cubic Rh (space group #225), B interstitial at the 60° 1/2⟨110⟩ dislocation, Burgers vector b = 1/2⟨110⟩, ξ = ⟨110⟩, glide on (111), linear defect density of 1 per 8.0 Å
functional: RPBE on PBEsol geometries
remark: the same calculation in r2SCAN missed its lab check in other metals
binding energy to the dislocation (positive if they attract): 0.67 eV

amorphous indium gallium zinc oxide with an atomic ratio of In:Ga:Zn = 2:1:1, O atom (bonded to 3 In; 3.12 Å from the defect) at an O vacancy holding two H (charge +2; as one H on metal and a hydroxyl; the missing O was bonded to 4 In; nearest metals In at 2.0 Å, In at 2.3 Å, In at 2.4 Å, In at 2.7 Å and In at 3.6 Å)
functional: r2SCAN
remark: not checked against measurements; a learned potential made the glass; without the cell's charged background, about 0.2 eV higher per unit of positive charge; with the core hole its sign may differ
initial-state O 1s binding-energy shift (relative to its element's mean in the defect-free film): -0.23 eV
initial-state O 1s binding-energy shift (relative to the same atom without the defect): 0.13 eV

interstitial H near the Ge(001)/GeO₂ interface, Δz = 6.3 Å into Ge from interface 1, 2 Ge bonded in the +1 state, 1 Ge in the -1 state
functional: TASK
remark: one site in one model; shallow levels aren't counted; its depth differs with its charge
stable charge with the Fermi level at the VBM of Ge: 1 e
stable charge with the Fermi level at the CBM of Ge: -1 e

gas-phase reaction Mo(OMe)4 → MoH(OMe)3 + HCHO
functional: transition-state theory on CCSD(T)//PBE0-D3(BJ)
remark: not checked against measurements; the saddle lies below the separated products; a ground state's spin is unsure; the products need a change of spin
log10 of the high-pressure rate constant in s⁻¹ (200 °C): 4.0
log10 of the high-pressure rate constant in s⁻¹ (300 °C): 5.6
log10 of the high-pressure rate constant in s⁻¹ (400 °C): 6.8

bixbyite In₂O₃ (space group #206), S(O) center, charge +1, spin 1/2, about C1 symmetry, nucleus: In with 6 O at 2.11 to 2.33 Å, 4.58 Å from the atom with the most spin
functional: HSE06
remark: this charge is never the stable one; the isotropic part lacks core polarization
principal ¹¹⁵In hyperfine value (smallest in size): -90.4 MHz
principal ¹¹⁵In hyperfine value (middle in size): -107 MHz
principal ¹¹⁵In hyperfine value (largest in size): -108 MHz

subsurface B migration toward the (111) surface of Pt, 2.1 B atoms/nm², from the lowest-energy site at a depth of 2.15–4.3 Å to the lowest-energy site within 2.15 Å below the surface
functional: rev-vdW-DF2 + harmonic transition-state theory
remark: not checked against measurements
log10 of the rate constant in s⁻¹ (200 °C): -1.3
log10 of the rate constant in s⁻¹ (300 °C): 1.2
log10 of the rate constant in s⁻¹ (400 °C): 3.0

the reaction Cu(CH3N(CH3)CH2CH(CH2)O)* → Cu* + CH3N(CH3)CH2CH(CH2)O* on Al-terminated θ-CuAl2(001)
functional: harmonic transition-state theory on RPBE//rev-vdW-DF2
remark: the surface itself rearranges
log10 of the backward rate constant in s⁻¹ (300 °C, per site at unit coverages): 7.4

C (space group Fd-3m), Cl on C's site, charge 0, spin 3/2, about C2v symmetry, nucleus: C with 4 C at 1.52 to 1.55 Å, 2.3 Å from the atom with the most spin, mean of 2 alike
functional: r2SCAN on HSE06 geometries
remark: the ground state is unsure; in a test radical the isotropic part was over 25% off the all-electron value
isotropic ¹³C hyperfine coupling a: 9.90 MHz
axial ¹³C hyperfine coupling b (A∥ = a + 2b): 0.78 MHz

an O vacancy in amorphous Ga-Zn oxide (Ga:Zn = 1:1), mean over samples
functional: r2SCAN
remark: a learned potential made the glass; not checked against measurements; the RPA puts such levels lower in energy
transition level below conduction band (+2/0, between each charge's most stable site): -0.16 eV

Mn at the Σ7 (321)[-111] symmetric tilt grain boundary in fcc Cu, most stable site, one solute atom per 0.96 nm²
functional: r2SCAN
shortest Mn-Cu distance from the solute: 2.52 Å
Bader charge of the Mn solute: 0.79 e
Hirshfeld magnetic moment of the Mn solute: 4.10 μB
Voronoi volume of the Mn solute: 13.9 Å³

Hf₀.₂₅Zr₀.₇₅O₂ with the monoclinic P21/c structure, Sc acceptors on 6.25% of the cation sublattice, O-site vacancies (1.56%) providing charge compensation, fully relaxed, single Zr₂₃Hf₇Sc₂O₆₃ SQS
functional: PBEsol
remark: not checked against measurements
shortest edge of the pseudocubic cell: 5.126 Å
middle edge of the pseudocubic cell: 5.194 Å
longest edge of the pseudocubic cell: 5.287 Å

gaseous RuCp(allyl)(CO), name: (allyl)(carbonyl)(cyclopentadienyl)ruthenium
functional: binary-encounter-Bethe (BEB) theory on Hartree-Fock orbitals with an ωB97M-V threshold
remark: not checked against measurements; Hartree-Fock's electronic state may differ from DFT's
peak total electron-impact ionization cross section: 25.6 Å²
electron energy at the peak of the ionization cross section: 78 eV